Calculated properties

| Formula | Case | Theory | Remark | Stable charge across the gap of Si [e] |
|---|---|---|---|---|
| interstitial O near the Si(001)/Si2N2O interface | 0.6 Å on the Si side of interface 2, coordinated by 2 Si at charge 0 and by 2 Si at charge -2 | TASK | one site in one model; shallow levels aren't counted; the defect moves or rebonds away from this site | 0.00 |
| regular Si atom (as a self-trapping site) near the interface of HfO2/SiO2 on Si(110) | in amorphous HfO2, 0.2 Å away from interface 3, which is the second interface between SiO2 and HfO2, with 4 bonds to O | DFT-HSE06 | one site in one model; shallow levels aren't counted | 0.00 |
| regular Si atom (as a self-trapping site) near the interface of SiO2 on Si(001) | at a depth of 4.0 Å in amorphous SiO2 from interface 2, 4-fold coordinated by O | HISS | one site in one model; shallow levels aren't counted | 0.00 |
| V_N near the Si3N4/Si(001) interface | 2.1 Å into the a-Si3N4 from interface 1 | DFT-r2SCAN | one site in one model; shallow levels aren't counted; the defect moves or rebonds away from this site | 1 |
| a Si vacancy near the interface of Al2O3 on Si(001) | 0.2 Å into the Si from interface 1, the upper (001) face of Si against Al2O3, at a site bonded to 2 O + 2 Si | TASK | one site in one model; shallow levels aren't counted; includes a wider rearrangement of the stack; its rebonding leaves an atom further out short of a bond | 0.00 |
| interstitial Na near the Si(001)/Si4O5N2 interface | 1.4 Å into the amorphous Si4O5N2 from interface 2, bonded to 6 O at charge +1 | DFT-HSE06 | one site in one model; shallow levels aren't counted | 1 |